Simulation summary

crystal & symmetry & method & result \\
\hline
SmBCO (Cu3SmBa2O7) & - & r2SCAN meta-GGA & number of 5p electrons per barium atom in filled states 5.9; barium 5p band centre (filled states only, Fermi level at zero) -10.87 eV; number of 5d electrons per samarium atom in filled states 1.3; samarium 5d band centre (filled states only, Fermi level at zero) -3.52 eV; number of 3d electrons per copper atom in filled states 9.2; copper 3d band centre (filled states only, Fermi level at zero) -2.75 eV \\
ZnCo2Zr2 & Immm & r2SCAN meta-GGA & number of 4d electrons per zirconium atom in filled states 3.3; zirconium 4d band centre (filled states only, Fermi level at zero) -2.19 eV; number of 3d electrons per cobalt atom in filled states 7.9; cobalt 3d band centre (filled states only, Fermi level at zero) -2.16 eV; number of 3d electrons per zinc atom in filled states 9.9; zinc 3d band centre (filled states only, Fermi level at zero) -7.35 eV \\
Sn2PtCa8 & C2/m & r2SCAN meta-GGA & number of 5d electrons per platinum atom in filled states 9.5; platinum 5d band centre (filled states only, Fermi level at zero) -3.05 eV; number of 5s electrons per tin atom in filled states 1.7; tin 5s band centre (filled states only, Fermi level at zero) -7.40 eV; number of 5p electrons per tin atom in filled states 4.5; tin 5p band centre (filled states only, Fermi level at zero) -1.97 eV \\
Ag2HfTe3 & C2/m & r2SCAN+rVV10 & number of 4d electrons per silver atom in filled states 9.8; band center ε_4d − E_VBM of occupied Ag states -4.57 eV; number of 5d electrons per hafnium atom in filled states 2.9; band center ε_5d − E_VBM of occupied Hf states -2.80 eV; number of 5s electrons per tellurium atom in filled states 1.8; band center ε_5s − E_VBM of occupied Te states -11.31 eV \\
Sn4CoSc & I4/mcm & r2SCAN meta-GGA & number of 3d electrons per scandium atom in filled states 1.9; scandium 3d band centre (filled states only, Fermi level at zero) -1.98 eV; number of 3d electrons per cobalt atom in filled states 8.0; cobalt 3d band centre (filled states only, Fermi level at zero) -1.76 eV; number of 5s electrons per tin atom in filled states 1.5; tin 5s band centre (filled states only, Fermi level at zero) -7.28 eV \\
Ir2Rh2CoCa2B4 & Fmmm & r2SCAN meta-GGA & number of 3d electrons per cobalt atom in filled states 7.9; cobalt 3d band centre (filled states only, Fermi level at zero) -1.50 eV; number of 4d electrons per rhodium atom in filled states 8.3; rhodium 4d band centre (filled states only, Fermi level at zero) -2.70 eV; number of 5d electrons per iridium atom in filled states 7.9; iridium 5d band centre (filled states only, Fermi level at zero) -3.65 eV \\
Ga3Rh4MgSr2 & P-4m2 & r2SCAN meta-GGA & number of 4d electrons per rhodium atom in filled states 8.7; rhodium 4d band centre (filled states only, Fermi level at zero) -2.02 eV; number of 4s electrons per gallium atom in filled states 1.3; gallium 4s band centre (filled states only, Fermi level at zero) -6.59 eV; number of 4p electrons per gallium atom in filled states 2.2; gallium 4p band centre (filled states only, Fermi level at zero) -2.67 eV \\
InPtCoSc & F-43m & r2SCAN meta-GGA & number of 5s electrons per indium atom in filled states 1.2; indium 5s band centre (filled states only, Fermi level at zero) -6.60 eV; number of 5p electrons per indium atom in filled states 2.6; indium 5p band centre (filled states only, Fermi level at zero) -3.27 eV \\